Calculated properties

bare monoclinic HfO2(-111), one impact of a neutral 5 eV F atom, incident along the normal, aimed at a point 0.1 Å from the highest Hf atom, on a line that passes 1.69 Å from O at the top and 0.10 Å from Hf 0.9 Å below the top, slab at 0 K, depths below the host's highest atom, negative above it by r2SCAN molecular dynamics (remark: the total energy wasn't well conserved; one trajectory, not a mean) => potential energy change ΔV at 49.2 fs along the trajectory -0.51 eV, potential energy change ΔV at 60.7 fs along the trajectory 1.22 eV, potential energy change ΔV at 74.4 fs along the trajectory 2.06 eV, potential energy change ΔV at 115.4 fs along the trajectory 2.19 eV
amorphous In-Ga oxide (In:Ga = 1:2), In atom (with a share of the trapped electrons; neighbours O at 2.11, 2.17, 2.19, 2.24 and 2.27 Å; nearest metal In at 2.75 Å; 6.0 Å from the defect) at an O vacancy holding one H (charge -1; as H on metal; the missing O was bonded to 4 Ga; nearest metals Ga at 1.7 Å, Ga at 2.0 Å, Ga at 2.2 Å, Ga at 2.2 Å and Ga at 3.3 Å) by HSE06 on r2SCAN geometries (remark: such values missed their lab check, which had only other elements; a learned potential made the glass; it may ionize in a larger cell; metals trap two of the electrons, and in HSE06 such forms are almost never as stable as charge +1) => ¹¹⁵In NQCC (C_Q) 190 MHz, η (EFG) 0.29
the reaction chain-C6* → CCCCC* + C* on Ru/Si-terminated CsCl-type RuSi(110), chain-C6: a chain of bare carbon atoms by rev-vdW-DF2 (remark: this method missed its lab check; the surface itself rearranges; a much lower path may exist) => activation energy from the adsorbed reactant 2.03 eV
amorphous SiN:H containing 20 at.% hydrogen (modeled as Si<sub>44</sub>N<sub>62</sub>H<sub>26</sub>), one N2 molecule, at the minimum-energy site of one simulation cell, centre 2.1 Å from the closest atom of the guest-free glass, closest contact N···H = 1.99 Å by rev-vdW-DF2 on r2SCAN+rVV10 geometries (remark: not checked against measurements; the glass is a bond-switching model; for the intact gas, which may also react with the glass) => binding energy of the dissolved species in the host (free gas as zero, negative if bound) 0.41 eV
amorphous SiO2 with 4.1 F per nm², etch step (*O)2SiF2 + H2O(g) → (*O)SiF2(OH) + *OH (H2O breaking the Si-O back bond), at the Si that starts bonded to F at 1.56, F at 1.58, O at 1.60 and O at 1.61 Å, whose 1.61 Å bond breaks, 1.45 nm² cell by transition-state theory on rev-vdW-DF2//r2SCAN+rVV10 (remark: r2SCAN+rVV10 missed its lab check on barriers; one patch of a glass that a learned potential made; one site of one small amorphous model; the surface is metastable, as it has a lower form) => log10 of the elementary-step rate per free surface site in s⁻¹ from the gas at p = 1 Torr and T = 25 °C -10.5, log10 of the elementary-step rate per free surface site in s⁻¹ from the gas at p = 1 Torr and T = 250 °C -5.0, log10 of the elementary-step rate per free surface site in s⁻¹ from the gas at p = 1 Torr and T = 600 °C -2.0, log10(k/s⁻¹) for barrier crossing from the adsorbed state at 25 °C -5.2, log10(k/s⁻¹) for barrier crossing from the adsorbed state at 250 °C 1.9, log10(k/s⁻¹) for barrier crossing from the adsorbed state at 600 °C 5.7
gaseous WCl5(OEt), name: pentachloro(ethoxo)tungsten by ωB97M-V//ωB97X-D3(BJ) => W(5d) character of the attached electron's orbital at the anion's equilibrium geometry 64 %, Cl(3p) character of the attached electron's orbital at the anion's equilibrium geometry 33 %, RMS radius of the excess-electron orbital in the relaxed anion 1.8 Å
gas-phase reaction RuOF4 → RuF4 + O by RPBE//PBE0-D3(BJ) (remark: not checked against measurements) => molar reaction enthalpy at 298 K 395.9 kJ/mol
gaseous ZrBr, name: zirconium monobromide by ωB97M-V//ωB97X-D3(BJ) (remark: a ground state's spin is unsure) => vertical ionization energy 6.59 eV
Si-N cleavage reaction in silicon nitride wet etching by aqueous HF<sub>2</sub>⁻ (model cluster Si(NH<sub>2</sub>)<sub>2</sub>F-NHSiH<sub>3</sub>), with 2 extra explicit water molecules and 1 M etchant, via an associative route by ωB97M-V/SMD//B3LYP-D4 (remark: this method missed its lab check) => E<sub>elec</sub>(PC) rel. to isolated reactants -121.8 kJ/mol
4H-SiC (P63mc), interstitial Fe, 4H polytype, charge 0, spin 1, about C3v symmetry, nucleus: Fe with 4 C at 1.83 to 2.05 Å and 6 Si at 2.21 to 2.33 Å, part of the defect and with the most spin by HSE06 (remark: transition-metal guests' couplings missed their lab check; the orbital term is left out, and may be large) => principal component of the ⁵⁷Fe hyperfine tensor (smallest in absolute value) -5.71 MHz, ⁵⁷Fe hyperfine principal value of intermediate magnitude -16.8 MHz, largest-magnitude principal value of the ⁵⁷Fe hyperfine tensor -16.8 MHz, core polarisation contribution to the ⁵⁷Fe Fermi contact coupling -26.4 MHz
originally adsorbate-free β-Si<sub>3</sub>N<sub>4</sub>(10-10) following uptake of 1.5 Cl atoms nm⁻², reaction Cl(g) → Cl(surface), periodic surface cell, 1.32 nm² in area by r2SCAN+rVV10 (remark: not checked against measurements; a rebuilt layer, which a real surface needn't reach) => avg. reaction energy, zero to current coverage -4.68 eV
bare Mo(110) surface, reaction MoO2Cl2 → MoO2Cl* + Cl* at a full inhibitor layer of 1,3-dimethylimidazol-2-ylidene (bound by IMe → C5H7N2* + ½ H2; 2.6 per nm²), lateral cell area 1.54 nm², under 10 Pa of gas by transition-state theory on r2SCAN+rVV10 (remark: not checked against measurements; an unconfirmed saddle; the inhibitors move aside, over an unknown barrier; with estimated vibrations) => Arrhenius activation energy of the reaction from the adsorbed state at 400 °C 0.22 eV, log10 of the attempt frequency for reaction from the adsorbed state in s⁻¹ at 400 °C 13.2, log k (base 10, k in s⁻¹) for the surface reaction from the adsorbed state at 400 °C 11.6, log10 of the backward rate constant (s⁻¹) at 400 °C -1.5, base-10 logarithm of the reactive sticking coefficient, 400 °C 0.0
monoclinic ScAl<sub>7</sub>N<sub>8</sub> (scandium aluminum nitride) (No. 8), W<sub>Sc</sub>, ordered compound, μ<sub>i</sub> set to the pure elements by rev-vdW-DF2 with HSE06 band edges (remark: not checked against measurements) => defect formation energy with E<sub>F</sub> halfway between the VBM and CBM 4.95 eV, lowest-formation-energy charge state at midgap 2 e
the gas-phase dissociation SiF3(NH2)⁺ → SiF3 + NH2⁺ by ωB97M-V//ωB97X-D3(BJ) (remark: not checked against measurements) => dissociation energy at 0 K 5.58 eV
hydrogenated amorphous silicon carbonitride (SiCN:H) with 39% H (modelled as Si36N22C28H54), reaction Si-H + NH3 → Si-NH2 + H2 of one molecule with one Si-H bond, at one 1.49 Å bond picked as typical, with the attacked Si bonded to 1 H and 3 C, and the leaving H to 1 Si by r2SCAN+rVV10 (remark: the glass is a bond-switching model) => ZPE correction to the energy of the reactant complex (relative to the isolated molecule and pristine glass) 0.08 eV, ZPE correction to the TS energy (relative to the gas-phase molecule and the empty glass) -0.07 eV, ZPE correction to the reaction energy (relative to the free gas and the empty glass, by-product removed to the gas phase) -0.19 eV
tetragonal hafnium silicate (No. 141), La<sub>Hf</sub>, lowest-energy structure taken separately for each charge by HSE06 (remark: the supercell may bias an open shell's anisotropy; not checked against measurements) => dE_f/dε for biaxial strain in the (001) plane, tension positive, q = 0 -317 meV/%, strain sensitivity of the defect formation energy under [100] uniaxial tensile stress, signed minimum over orientations (q = 0) -165 meV/%, strain derivative of the defect formation energy for uniaxial stress along [100] (tensile strain positive), charge state 0, maximum over defect orientations -137 meV/%
amorphous InGaZnO<sub>4</sub> generated with a cooling rate of 3 K/ps, In atom (bonded to 5 O at 2.09 to 2.19 Å), pristine, quenched model 8 by r2SCAN with semicore states (remark: such values missed their lab check, which had only other elements; a learned potential made the glass; the sign means little, as η is near 1) => ¹¹⁵In NQCC (C_Q) 174 MHz
gaseous MoFCl2, name: dichlorofluoromolybdenum by PBE0-D3(BJ)//ωB97X-D3(BJ) (remark: not checked against measurements) => vertical ionization energy 9.39 eV, adiabatic ionization energy 9.08 eV, vertical first electron affinity 1.26 eV, EA_ad 2.06 eV, vertical detachment energy of the anion 2.88 eV
reaction Ta(HI)N* → TaN* + HI* on N-terminated ε-TaN(10-11) by harmonic transition-state theory on r2SCAN+rVV10//rev-vdW-DF2 (remark: the same calculation in rev-vdW-DF2 missed its lab check on barriers; the saddle is mainly another motion than the bond's breaking; further bonds break past the saddle) => base-10 logarithm of the forward reaction rate constant in s⁻¹ at 200 °C 8.1, base-10 logarithm of the forward reaction rate constant in s⁻¹ at 300 °C 9.0, base-10 logarithm of the forward reaction rate constant in s⁻¹ at 400 °C 9.6, log10 of the backward rate constant in site⁻¹ s⁻¹ at 300 °C and unit coverages 6.3
tetragonal intermetallic TiPt<sub>8</sub> (No. 139), single-crystalline, specularity parameter p = 0, average over crystal orientations by r2SCAN + a Boltzmann size-effect model (remark: not checked against measurements; its bulk resistivity comes from a calculation that missed its lab check) => electrical resistivity at T = 295 K for a square cross-section interconnect line with 5 nm width 28.5 uOhm cm, electrical resistivity at T = 295 K for a square cross-section interconnect line with 10 nm width 20.4 uOhm cm, electrical resistivity at T = 295 K for a square cross-section interconnect line with 20 nm width 16.2 uOhm cm, electrical resistivity at T = 295 K for a square cross-section interconnect line with 50 nm width 13.8 uOhm cm
the reaction SiCl* → Cl* + Si* on W(110) by optB88-vdW//rev-vdW-DF2 (remark: the same calculation in rev-vdW-DF2 missed its lab check; the saddle is mainly another motion than the bond's breaking) => activation energy from the adsorbed reactant 0.41 eV
the gas-phase reaction Al(tBu)Cl2 → AlHCl2 + Me2C=CH2 by transition-state theory on ωB97M(2)//PBE0-D3(BJ) (remark: not checked against measurements) => log10[k∞(200 °C)/s⁻¹] -5.5, log10[k∞(300 °C)/s⁻¹] -2.4, log10[k∞(400 °C)/s⁻¹] -0.2
tetragonal SrTiO3 (I4/mcm), Mg on Ti's site, charge -1, spin 1/2, about C1 symmetry, nucleus: O with 1 Ti at 1.82 Å, 1 Mg at 2.03 Å and 3 Sr at 2.61 to 2.83 Å, 2.94 Å from the atom with the most spin by HSE06 (remark: this charge is never the stable one; some of the distortion may be the host's own) => N<sub>p</sub>↑ − N<sub>p</sub>↓ in the atom's PAW sphere 0.022 electrons
CsCl-type RuSi(110) / 4 atomic planes of hcp Ru(0001) / CsCl-type RuSi(110) junction, ordered bottom → top, 8:15:8 lateral supercell, strained ≤1.1%, close-packed directions in parallel by r2SCAN (remark: an idealized interface) => sum of net atomic Bader charges in the bottom RuSi per unit area 1.1 e/nm², areal Bader charge density of the Ru -2.2 e/nm², net Bader charge per area of the upper RuSi 1.1 e/nm²